1. CH3Br on Al-terminated gamma-TiAl(110): rev-vdW-DF2 (remark: this method missed its lab check) adsorption energy ΔE_ads (exothermic negative) -0.37 eV, formation energy referenced to gas-phase CH4, HBr and H2 0.39 eV
2. gas-phase dissociative ionization e⁻ + GeMe3(vinyl) → GeMe3 + C2H3⁺ + 2 e⁻: CCSD(T)//ωB97X-D3(BJ) (remark: not checked against measurements) 0 K thermochemical limit for the reaction 12.47 eV
3. glassy InGaZnO4, In atom (with a share of the trapped electrons; neighbours O at 2.10, 2.17, 2.31 and 2.33 Å; nearest metal Zn at 2.57 Å; 1.66 Å from the defect) at an O vacancy (charge 0; the missing O was bonded to 3 In and 1 Zn; nearest metals In at 1.7 Å, Zn at 1.7 Å, In at 2.3 Å, In at 2.6 Å and Ga at 3.6 Å): LAK ΔSCF on r2SCAN geometries (remark: not checked against measurements; a learned potential made the glass) In 3d XPS binding energy shift vs. the mean over In atoms in the defect-free film -0.33 eV
4. interstitial O in amorphous In-Zn-O with an In/Zn atomic ratio of 1/3, at a site where it rests at charge 0 as a peroxide ion, with O bonded to Zn at 2.08 Å, In at 2.27 Å, and O bonded to Zn at 2.02 Å, Zn at 2.02 Å, Zn at 2.05 Å: DD-PBE0 (remark: a learned potential made the glass; not checked against measurements, and a related check on crystals missed; a single hole may be bound too weakly; one site in one model; includes a lasting rearrangement of the glass) (0/-) defect level below the bottom of the conduction band 0.39 eV, (-/2-) defect level below the bottom of the conduction band 1.46 eV, (0/-) defect level above the top of the valence band 2.25 eV, (-/2-) defect level above the top of the valence band 1.18 eV
5. zinc-blende aluminum phosphide [F-43m, cubic], aluminum-site tungsten, charge state +1, 2 unpaired electrons, free-carrier scattering neglected, defect concentration 1 × 10²⁰ cm⁻³, T = 300 K, RTA: r2SCAN + T-matrix and Boltzmann transport (remark: this method missed its lab check on dopants that give free carriers; the defect's scattering is probably a little low; leaves out scattering by the defect's spin or reorientation) frequency below which phonons contribute 50% of κL 4.1 THz, MFP below which phonons contribute 50% of the lattice thermal conductivity 55 nm
6. monoclinic HfO2 [P21/c], interstitial Zr, in the lowest form on its migration path: HSE06 (remark: a rival form or path lies close; not checked against measurements) lowest of the three principal elastic dipole components, charge +4, Fermi level pinned to the VBM (positive = lattice dilation) 17.4 eV, second-largest principal value of the elastic dipole tensor Pij at q = +4 with the Fermi level at the valence band edge (positive sign for expansion) 33.7 eV, maximum eigenvalue of the elastic dipole tensor Pij for q = +4 and EF = E_VBM (positive = expansive) 34.7 eV
7. CO on the Si-terminated C49-TiSi2(021) surface (a < c < b): RPBE//rev-vdW-DF2 (remark: the same calculation in rev-vdW-DF2 missed its lab check on binding energies) adsorption free energy in the harmonic approximation at 200 °C and 10 Pa 0.46 eV, adsorption free energy in the harmonic approximation at 300 °C and 10 Pa 0.69 eV, adsorption free energy in the harmonic approximation at 400 °C and 10 Pa 0.92 eV
8. gas-phase reaction Al(CH3CH(CH3)O)(CH3)2 + SiH(OSiH3)3 → Al(Si(OSiH3)3)(CH3)2 + CH3CH(CH3)OH, second reactant: a molecular model of a hydride; surface modeled: silica: PBE0-D3(BJ)//ωB97X-D3(BJ) (remark: not checked against measurements; another of the model's groups binds in the highest saddle, which may lie too low) 298 K enthalpy of the transition structure for elementary step 1 of 2 on the singlet PES relative to infinitely separated reactants 58.9 kJ mol⁻¹
9. zinc-blende SiGe [F-43m], P on Ge's site, an ordered alloy, charge +1, atom: Ge with 4 Si at 2.40 to 2.42 Å, 3.9 Å from the defect: r2SCAN ΔSCF (remark: such values missed their lab check; one k-point can split like atoms by about 0.3 eV) Ge 2p core-level binding energy shift from the defect-free crystal 0.30 eV, Ge 2p initial-state CLS vs. defect-free bulk 0.31 eV, ΔEB(Ge 2p) due to final-state effects (vs. the pristine host) -0.01 eV
10. β-silicon nitride, interstitial tantalum, charge 0, spin 1/2, about S6 symmetry, nucleus: Si with 4 N at 1.73 to 1.74 Å, 5.76 Å from the atom with the most spin, mean of 6 alike: HSE06 (remark: the isotropic part lacks core polarization) isotropic ²⁹Si hyperfine parameter A_iso 0.60 MHz, anisotropic ²⁹Si hyperfine constant b (A∥ = a + 2b) -0.09 MHz
11. oxidation by aqueous peracetic acid (PAA) of the Si-H bond in silicon modeled as a Si(SiH3)3-H cluster, single-step oxidation in 1 M etchant, 3 extra water molecules treated explicitly: ωB97M-V/C-PCM//B3LYP-D4 (remark: this method missed its lab check; probably too high, as this functional overestimates saddles with a long O-O bond) relative Gibbs free energy of the TS (separated reactants = 0, 25 °C, forms Si-O and H-O, breaks Si-H and O-O, transfers 2 H) 149.4 kJ mol⁻¹
12. isolated N⁰–Rb⁰ atom pair, lowest state found, referenced to the free atoms: scalar-relativistic Hartree-Fock (remark: not checked against measurements) interaction potential at an internuclear distance of 1.6 Å 6.126 eV, interaction potential at an internuclear distance of 1.8 Å 3.684 eV, interaction potential at an internuclear distance of 2 Å 1.848 eV, interaction potential at an internuclear distance of 2.2 Å 0.966 eV
13. 4H-SiC [P63mc], P on Si's site next to interstitial C, 4H polytype, charge 0, spin 1/2, on the hexagonal site of Si, about Cs symmetry, nucleus: C with 1 C at 1.40 Å, 1 P at 1.67 Å and 2 Si at 1.99 to 2.21 Å, part of the defect and with the most spin: DD-PBE0 on HSE06 geometries A_iso(¹³C) 32.3 MHz, axial component b of the carbon-13 hyperfine tensor (A∥ = a + 2b) 43.5 MHz, N↑ − N↓ in the atom's Voronoi cell 0.462 electrons
14. gas-phase formation of Nb(SiCl3)F4 and SiCl3F from NbF5 and Si2Cl6 by silylation: ωB97X-D3(BJ) length of the reacting Nb–F bond in the first reactant 1.87 Å, Mayer bond order in reactant 1 of the Nb–F bond involved in the reaction 0.93, first reactant's Hirshfeld charge on niobium 1.16 e, length of the Si-Si bond of the second reactant that undergoes reaction 2.31 Å, bond order (Mayer) of the second reactant's Si-Si bond involved in the reaction 0.90, Hirshfeld charge q(Si) at the reaction centre of the second reactant 0.24 e
15. gas-phase dissociative ionization e⁻ + TiCp2Cl → TiCpCl⁺ + Cp + 2 e⁻: r2SCAN-D4//ωB97X-D3(BJ) (remark: not checked against measurements) 0 K thermochemical limit for the reaction 10.34 eV
16. an isolated pair of neutral Nb and Cs atoms, lowest electronic state found: scalar-relativistic r2SCAN HOMO level at 0.8 Å separation -3.77 eV, HOMO level at 0.9 Å separation -3.20 eV, HOMO level at 1 Å separation -3.71 eV, HOMO level at 1.1 Å separation -3.91 eV, HOMO level at 1.2 Å separation -4.46 eV, HOMO level at 1.3 Å separation -4.50 eV
17. amorphous In-Zn oxide (In:Zn = 2:1), In atom (bonded to 6 O; 3.20 Å from the defect) at an O vacancy (charge +2; the missing O was bonded to 3 In; nearest metals In at 2.2 Å, In at 2.4 Å, In at 2.6 Å, In at 3.2 Å and Zn at 3.3 Å): r²SCAN (remark: not checked against measurements; a learned potential made the glass; without the cell's charged background, about 0.2 eV higher per unit of positive charge; with the core hole its sign may differ) In 1s XPS binding energy shift (initial-state approximation) referenced to the mean of all In sites in the defect-free film 0.09 eV, ΔEB(In 1s, initial state) with respect to the same site in the defect-free cell 0.10 eV
18. gas-phase reaction Si(CH3)3(NHSi(CH3)3) + Si(OH)(OSiH3)3 → Si(CH3)3(OSi(OSiH3)3) + Si(CH3)3(NH2), second reactant: a molecular model of a lone silanol; surface modeled: silica: ωB97X-D3(BJ) distance between the newly bonded Si and O atoms in the first product 1.66 Å, Mayer bond order of the new Si-O bond in the first product 1.03, net atomic charge on the first product's reaction-site Si from Hirshfeld population analysis 0.46 e, length of the newly formed H–N bond in the second product 1.01 Å, MBO(H–N) for the new bond in the second product 0.95
19. V_As near the interface of Al2O3 with cation-terminated In0.5Ga0.5As(001), at a depth of 1.9 Å in In0.5Ga0.5As from interface 2 with Al2O3, bottom In0.5Ga0.5As(001) face with cation termination, site with bonds to 2 Ga and 2 In: HISS (remark: one site in one model; a metastable level in HSE06; the defect moves or rebonds away from this site; the same calculation in HSE06 missed its lab check) +3/+2 trap level above the In0.5Ga0.5As valence band edge 0.55 eV
20. gas-phase reaction Zr(NiPr2)(OMe)3 → Zr(NHiPr)(OMe)3 + propene: PBE0-D3(BJ) (remark: not checked against measurements) ΔH_rxn at 298 K 78.6 kJ mol⁻¹, ΔS of reaction at T = 298 K and p = 1 bar 185 J/(mol K)
21. tungsten [Im-3m, cubic], vacancy-mediated jump of one Fe solute atom into an adjacent vacant W site, 2.74 Å hop along (0.5, 0.5, 0.5) in fractional coordinates: PBEsol + a wind-force scattering model (remark: the same calculation in r2SCAN missed its lab check; its sign is often wrong in transition metals) electron-wind parameter K = ρZ_wind for I ∥ jump vector, counted negative when the wind drives the atom along the electron flow -66 μΩ-cm
22. second transition state in the aqueous cleavage of the Si-O bond of SiF3-OB(OH)2 (a cluster model of borosilicate glass) by water, 3 further explicit waters, in pure water, associative path; at this point: H transfer: B3LYP-D4/C-PCM Si(central)–O(leaving) bond length 1.659 Å, imaginary frequency magnitude 460 cm-1
23. silicon monovacancy near the interface of Si4O5N2 with the (001) face of silicon, d = 0.6 Å into Si from interface 2, site coordinated by 2 O and 2 Si atoms: HSE06 (remark: one site in one model; the defect moves or rebonds away from this site) total spin magnetic moment (q = -1) 1 μB, shortest distance between neighboring atoms across the vacancy, O-Si, charge state -1 1.64 Å, largest Hirshfeld atomic magnetic moment, on Si, in charge state -1 0.45 μB
24. gas-phase reaction SMe2 → SMe + Me: a collision-limit estimate on ωB97M-V//PBE0-D3(BJ) (remark: not checked against measurements) log₁₀ of the upper-bound high-pressure-limit rate coefficient in s⁻¹ at 200 °C -15.6, log₁₀ of the upper-bound high-pressure-limit rate coefficient in s⁻¹ at 300 °C -9.7, log₁₀ of the upper-bound high-pressure-limit rate coefficient in s⁻¹ at 400 °C -5.5